HSEsol predicts that CoRu3V4 (space group #229) has a vL (polycrystal) of 6.716 km/s, a transverse wave speed cT in a polycrystalline solid of 3.701 km/s and a Debye temperature from elastic constants of 525.6 K. MACE-MPA-0 (machine-learned potential) predicts that AlFeMnTi (space group #216) has a vL (polycrystal) of 6.787 km/s, a transverse wave speed cT in a polycrystalline solid of 3.977 km/s and a Debye temperature from elastic constants of 562.7 K. PET-MAD-S 1.6 (machine-learned potential) predicts that MoV (space group #221) has a vL (polycrystal) of 5.511 km/s, a transverse wave speed cT in a polycrystalline solid of 2.764 km/s and a Debye temperature from elastic constants of 378.7 K. PBEsol gives N4OSc6 (space group #12) a vL (polycrystal) of 9.062 km/s, a transverse wave speed cT in a polycrystalline solid of 5.563 km/s and a Debye temperature from elastic constants of 794.5 K. MACE-MPA-0 (machine-learned potential) gives NaCl-type CdTe a vL (polycrystal) of 3.180 km/s, a transverse wave speed cT in a polycrystalline solid of 1.662 km/s and a Debye temperature from elastic constants of 180.2 K. As measured, CdTe (cubic, F-43m) has a Debye temperature of 160 K. As measured, CdTe (zincblende, F-43m) has a longitudinal speed of sound of 3.35 km/s and a transverse speed of sound of 1.7 km/s (300 K). r2SCAN predicts that Ru3Pt3Ag4Cu4 (space group P-1) has a vL (polycrystal) of 4.484 km/s, a transverse wave speed cT in a polycrystalline solid of 2.242 km/s and a Debye temperature from elastic constants of 307.1 K. PBEsol predicts that Al5InAs6 (space group P31m) has a vL (polycrystal) of 5.348 km/s, a transverse wave speed cT in a polycrystalline solid of 2.959 km/s and a Debye temperature from elastic constants of 342.1 K. PBEsol gives As2FeHf4Zr2 (space group #38) a vL (polycrystal) of 4.707 km/s, a transverse wave speed cT in a polycrystalline solid of 2.633 km/s and a Debye temperature from elastic constants of 330.8 K.